Co2Sc2O7 (space group I41/a) | r2SCAN+U | Co 3d electron count per atom (filled states): 6.9 | DOS-weighted average of E − E_VBM over occupied Co 3d states: -3.36 eV | Sc 3d electron count per atom (filled states): 1.1 | DOS-weighted average of E − E_VBM over occupied Sc 3d states: -3.03 eV | O 2p electron count per atom (filled states): 4.9 | DOS-weighted average of E − E_VBM over occupied O 2p states: -2.81 eV
PuCuNaTe₃ (space group Cmcm, orthorhombic) | r2SCAN+rVV10 | Cu 3d electron count per atom (filled states): 9.8 | DOS-weighted average of E − E_VBM over occupied Cu 3d states: -2.28 eV | Pu 6d electron count per atom (filled states): 2.5 | Pu 5f electron count per atom (filled states): 5.2 | DOS-weighted average of E − E_VBM over occupied Pu 5f states: -1.29 eV | Te 5s electron count per atom (filled states): 1.7